Computed values

With r²SCAN+D3(BJ), we obtain for Cs2SiF6 (Fm-3m) (-2% uniaxial deformation along [111]) a strain energy Es of 0.497 meV per atom and an applied uniaxial stress (σ > 0 for tension) of -0.411 GPa.